| Crystal | Space group | Case | Theory | Remark | Result |
|---|---|---|---|---|---|
| m-HfO2 | - | yttrium–niobium complex (YHf–NbHf), charge -1, spin 1/2, about C1 symmetry, nucleus: Hf with 7 O at 2.04 to 2.24 Å, 3.4 Å from the atom with the most spin | DD-PBE0 on HSE06 geometries | - | net spin on the atom (in its Voronoi cell) 0.006 electrons |
| ClF3 on fluorinated anatase TiO2(101) (5.2 terminal and 5.2 bridging F per nm²) | - | coverage 0.86 × 10¹⁴ cm⁻², molecular state | HSE06-D3//r²SCAN+rVV10 | not checked against measurements | adsorption energy (negative if bound) -0.27 eV |
| Ti(CH3)Cl3···CH3CH(CH3)OH reactant complex on the gas-phase protonolysis pathway to Ti(CH3CH(CH3)O)Cl3 + CH4 | - | singlet state | ωB97X-D3(BJ) | - | H-C distance (bond that the reaction forms) 3.51 Å; H-C Mayer bond order (bond that the reaction forms) 0.00 |
| Mg at the coincidence boundary between Ru (0001) and WC-prototype TaN (0001) terminated by Ta | - | one solute atom per 1.01 nm², with TaN strained 2.2% and 2.2% to fit a 16:13 surface-cell match at 13.9° rotation | DFT-r2SCAN | not checked against measurements; an idealized interface, with no sites tried inside the TaN; the host has moments that may be an artifact; the conductor would break within itself first | free-surface segregation energy from a substitutional site in bulk Ru (negative if bound) (solute on the TaN fracture surface) -1.60 eV |
| ordered Hf0.5Zr0.5O2 | Pc | yttrium–fluorine complex (YZr–FO), polar orthorhombic phase, Hf and Zr in alternate (001) planes, charge -1, spin 1/2, on the O site with 1 Hf and 2 Zr at a mean 2.11 Å, about C1 symmetry, nucleus: F with 1 Zr at 2.19 Å, 1 Hf at 2.21 Å and 1 Y at 2.34 Å, part of the defect, 2.19 Å from the atom with the most spin | PBEsol on HSE06 geometries | this charge is never the stable one; in a test radical the isotropic part was over 25% off the all-electron value | isotropic ¹⁹F hyperfine coupling a -5.19 MHz; axial ¹⁹F hyperfine coupling b (A∥ = a + 2b) 7.99 MHz |
| Ti diffusion along the Σ7 (21-30)[0001] symmetric tilt grain boundary in hcp Ru | - | - | RPBE | the same calculation in r2SCAN missed its lab check; may depend on the cell's width | migration barrier of the Ti interstitial or interstitialcy (along [0001]) 1.61 eV; migration barrier of the Ti interstitial or interstitialcy (along [4-510]) 3.72 eV |
| CH3CH2OH* → CH2CH2OH* + H* on Mo(110) precovered with 2.7 CH2CHCH2/nm² | - | surface cell area 1.12 nm² | RPBE//rev-vdW-DF2 | the reactant is unbound in this method, so this means little | activation barrier from the adsorbed reactant 0.96 eV |
| the gas-phase protolysis GeH(NH2)3 + NH3 → Ge(NH2)4 + H2 | - | - | ωB97M-V//ωB97X-D3(BJ) | - | Eckart tunneling factor at the highest transition state (100 °C) 3.7; Eckart tunneling factor at the highest transition state (200 °C) 2.1; Eckart tunneling factor at the highest transition state (300 °C) 1.6; Eckart tunneling factor at the highest transition state (400 °C) 1.4 |
| amorphous In-Ga-Zn-O (In:Ga:Zn = 2:1:3) | - | O atom (bonded to 3 In and 1 Ga; 3.48 Å from the defect) at an O vacancy (charge 0; the missing O was bonded to 2 In and 1 Zn; nearest metals In at 2.0 Å, Zn at 2.3 Å, In at 2.6 Å, Zn at 2.6 Å and In at 3.0 Å) | HSE06 on r²SCAN geometries | such values missed their lab check; a learned potential made the glass; it may ionize in a larger cell | quadrupole coupling C_Q of ¹⁷O 2.18 MHz |
| bimolecular gas-phase exchange Mo(CH2CHCH2)4 + Al(CH3)3 → Mo(CH2CHCH2)3(CH3) + Al(CH2CHCH2)(CH3)2 | - | - | transition-state theory with Eckart tunneling on ωB97M-V//ωB97X-D3(BJ) | not checked against measurements; part of the path wasn't followed, so the barrier may be higher | log10 of the rate constant in cm³ molecule⁻¹ s⁻¹ (100 °C, high-pressure limit) -27.3; log10 of the rate constant in cm³ molecule⁻¹ s⁻¹ (200 °C, high-pressure limit) -24.6; log10 of the rate constant in cm³ molecule⁻¹ s⁻¹ (300 °C, high-pressure limit) -22.7; log10 of the rate constant in cm³ molecule⁻¹ s⁻¹ (400 °C, high-pressure limit) -21.4 |
| indium gallium oxide (amorphous, 3 In per 1 Ga) | - | O atom (bonded to 2 In and 1 Ga; 3.64 Å from the defect) at an O vacancy (charge +2; the missing O was bonded to 2 In and 1 Ga; nearest metals Ga at 2.1 Å, In at 2.5 Å, In at 2.7 Å, In at 3.1 Å and In at 3.2 Å) | DFT-r2SCAN | not checked against measurements; a learned potential made the glass; without the cell's charged background, about 0.2 eV higher per unit of positive charge; with the core hole its sign may differ | initial-state O 1s binding-energy shift (relative to its element's mean in the defect-free film) 0.21 eV; initial-state O 1s binding-energy shift (relative to the same atom without the defect) 0.28 eV |
| α-cristobalite SiO2(101) with 4.9 single silanols per nm² | - | C atom (in C10H28GeO2SbSi2; bonded to 2 H, O and C; one of 2 alike) of the adsorbed product of the step O-Ge(OEt)3* + Sb(SiMe3)3 → O-Ge(OEt)2(Sb(SiMe3)2)* + SiMe3(OEt) (earlier: Ge(OEt)4 binds at O-H and loses OEt as EtOH), coverage 0.61 per nm² | r²SCAN on r²SCAN+rVV10 geometries | the product may have lower forms | Bader charge of C (ground state) 0.49 e; range of the initial-state C 1s shifts over the like atoms (highest less lowest) 0.12 eV |